Calculated properties

With rev-vdW-DF2, we obtain for Sn₄TiS₁₀ (P3̄m1, trigonal) a theoretical density of 4.196 g/cm3, an average nearest-neighbor distance of 2.560 Å, a unit cell dimension a of 3.634 Å, a c lattice constant of 29.17 Å and an average nearest-neighbor distance at the 6-coordinate Ti site of 2.479 Å.
Calculations on SnAuSb (P2₁3, cubic) (biaxially strained by +2% in the (001) plane) with r2SCAN yield a theoretical density of 9.467 g/cm3, an average nearest-neighbor distance of 2.792 Å, a shortest Sb nearest-neighbour distance of 2.789 Å, a maximum first-shell Sb–neighbour separation r_max of 2.898 Å and a strain component in the direction normal to (001) of -1.369 %.
With r2SCAN, we obtain for K8NaLi3Sb4 (Imm2) a theoretical density of 2.495 g/cm3, an average nearest-neighbor distance of 3.322 Å, a unit cell dimension a of 5.383 Å, a unit-cell edge length b of 22.41 Å, a c lattice constant of 9.307 Å and a mean first-shell distance at the Sb site of 3.319 Å.
Calculations on VScB₂O₆ (R3̄, rhombohedral) with HSE06 yield a theoretical density of 3.741 g/cm3, an average nearest-neighbor distance of 1.515 Å, a unit cell dimension a of 4.682 Å, a c lattice constant of 14.97 Å and an average nearest-neighbor distance at the 6-coordinate V site of 2.030 Å.
Calculations on Cd₃HgS₂Se₂ (R3m, rhombohedral) with HSE06 yield a theoretical density of 5.765 g/cm3, an average nearest-neighbor distance of 2.593 Å, a unit cell dimension a of 4.259 Å, a c lattice constant of 41.80 Å and a mean first-shell distance at the Hg site of 2.562 Å.
With r2SCAN+rVV10, we obtain for BaB₂O₃F₂ (P31m, trigonal) a theoretical density of 4.756 g/cm3, an average nearest-neighbor distance of 1.627 Å, a unit cell dimension a of 4.550 Å, a c lattice constant of 4.770 Å and an average nearest-neighbor distance at the 3-coordinate Ba site of 2.705 Å.
With PBEsol, we obtain for Fe6AlGe2 (P-62m) a theoretical density of 7.928 g/cm3, an average nearest-neighbor distance of 2.429 Å, a unit cell dimension a of 6.794 Å, a c lattice constant of 2.658 Å and an average nearest-neighbor distance at the 9-coordinate Al site of 2.456 Å.
With HSE06, we obtain for Tl2CuAuI6 (I4/mmm) a theoretical density of 6.066 g/cm3, an average nearest-neighbor distance of 2.884 Å, a unit cell dimension a of 8.122 Å, a c lattice constant of 11.88 Å and an average nearest-neighbor distance at the 12-coordinate Tl site of 4.121 Å.
Calculations on HfZr2S5Te (P1) (P1 order with 44% unlike pairs) with HSE06+D3 yield a theoretical density of 4.801 g/cm3, an average nearest-neighbor distance of 2.578 Å, a unit cell dimension a of 6.401 Å, a unit-cell edge length b of 7.324 Å and a c lattice constant of 9.728 Å.
Calculations on Ti9Hg3CN2 (P-3m1) with r2SCAN yield a theoretical density of 8.159 g/cm3, an average nearest-neighbor distance of 2.259 Å, a unit cell dimension a of 5.905 Å, a c lattice constant of 7.228 Å and an average nearest-neighbor distance at the 12-coordinate Hg site of 2.952 Å.
Calculations on cubic Hf3N4 (I-43d) (-1.5% biaxial strain in the (110) plane) with HSE06 yield a theoretical density of 13.33 g/cm3, an average nearest-neighbor distance of 2.179 Å, a shortest Hf nearest-neighbour distance of 2.172 Å, a maximum first-shell Hf–neighbour separation r_max of 2.509 Å and a strain component in the direction normal to (110) of 1.238 %. As measured, unstrained Hf3N4 (cubic (c-Hf3N4), I-43d) has a density of 13.06 g/cm³.
Calculations on VHgS₂ (Pmc2₁, orthorhombic) (alternating spin-up and spin-down (100) planes) with rVV10 yield a theoretical density of 6.383 g/cm3 and an average nearest-neighbor distance of 2.485 Å.